Q: What does LAK on r2SCAN geometries give for a Zn atom (bonded to 4 O; 3.34 Å from the defect) at an O vacancy holding one H (charge +1; as H on metal; the missing O was bonded to 3 In and 1 Zn; nearest metals Zn at 1.8 Å, In at 2.2 Å, In at 2.3 Å, In at 2.5 Å and Zn at 3.0 Å) in am-InGaZnO4 (remark: such values missed their lab check; a learned potential made the glass)?
A: The zinc-67 quadrupolar coupling C_Q is -13.8 MHz.